{"compound": "NiRu₃Ga₄", "space_group": "Pmmm, No. 47", "method": "DFT (r2SCAN)", "elastic constant (C11) [GPa]": 327, "elastic constant (C12) [GPa]": 165, "elastic constant (C13) [GPa]": 139, "elastic constant (C22) [GPa]": 350, "elastic constant (C23) [GPa]": 141, "elastic constant (C33) [GPa]": 334}
{"compound": "BaNdMn₂O₅", "space_group": "P4/mmm, No. 123", "method": "r2SCAN+U", "elastic constant (C11) [GPa]": 264, "elastic constant (C12) [GPa]": 141, "elastic constant (C13) [GPa]": 62.0, "elastic constant (C33) [GPa]": 181, "elastic constant (C44) [GPa]": 61.4, "elastic constant (C66) [GPa]": 114}
{"compound": "Ba3Sr7Ga4", "space_group": "C2/m", "method": "DFT (r2SCAN)", "elastic constant (C44) [GPa]": 11.0, "elastic constant (C55) [GPa]": 4.4, "elastic constant (C66) [GPa]": 8.8, "elastic constant (C15) [GPa]": -4.2, "elastic constant (C25) [GPa]": 2.2, "elastic constant (C35) [GPa]": -1.0}
{"compound": "La₃Sn₂O", "space_group": "Pnma, No. 62", "method": "DFT (r2SCAN)", "elastic constant (C44) [GPa]": 22.6, "elastic constant (C55) [GPa]": 30.9, "elastic constant (C66) [GPa]": 36.5}
{"compound": "Tb₄IrIn", "space_group": "F4̄3m, No. 216", "method": "DFT (r2SCAN)", "elastic constant (C11) [GPa]": 116, "elastic constant (C12) [GPa]": 45.8, "elastic constant (C44) [GPa]": 30.2}
{"compound": "Cu2MgSiTeSe3", "space_group": "Cm", "method": "DFT (r2SCAN)", "elastic constant (C11) [GPa]": 103, "elastic constant (C12) [GPa]": 34.8, "elastic constant (C13) [GPa]": 49.1, "elastic constant (C22) [GPa]": 106, "elastic constant (C23) [GPa]": 52.0, "elastic constant (C33) [GPa]": 77.8}
{"compound": "CaMnCoSi₂", "space_group": "I4̄m2, No. 119", "method": "DFT (r2SCAN)", "elastic constant (C11) [GPa]": 164, "elastic constant (C12) [GPa]": 19.2, "elastic constant (C13) [GPa]": 63.6, "elastic constant (C33) [GPa]": 180, "elastic constant (C44) [GPa]": 80.6, "elastic constant (C66) [GPa]": 78.5}
{"compound": "TiTa₄Mo", "space_group": "C2/m, No. 12", "method": "DFT (r2SCAN)", "elastic constant (C46) [GPa]": -6.1}
{"compound": "Sc₃Mg₂Cu", "space_group": "P4/mmm, No. 123", "method": "DFT (r2SCAN)", "elastic constant (C11) [GPa]": 107, "elastic constant (C12) [GPa]": 26.0, "elastic constant (C13) [GPa]": 51.1, "elastic constant (C33) [GPa]": 62.6, "elastic constant (C44) [GPa]": 54.8, "elastic constant (C66) [GPa]": 29.0}
{"compound": "Y₂ScIn₃Te₆", "space_group": "C2/m, No. 12", "method": "r2SCAN+rVV10", "elastic constant (C11) [GPa]": 63.8, "elastic constant (C12) [GPa]": 16.1, "elastic constant (C13) [GPa]": 22.5, "elastic constant (C22) [GPa]": 64.0, "elastic constant (C23) [GPa]": 22.4, "elastic constant (C33) [GPa]": 56.9}
{"compound": "Sc2ZrO", "space_group": "Cmmm", "method": "DFT (r2SCAN)", "elastic constant (C11) [GPa]": 148, "elastic constant (C12) [GPa]": 81.0, "elastic constant (C13) [GPa]": 61.0, "elastic constant (C22) [GPa]": 181, "elastic constant (C23) [GPa]": 51.0, "elastic constant (C33) [GPa]": 199}
{"compound": "IrSb₂", "space_group": "Pnnm, No. 58", "method": "DFT (r2SCAN)", "elastic constant (C44) [GPa]": 51.8, "elastic constant (C55) [GPa]": 85.0, "elastic constant (C66) [GPa]": 109}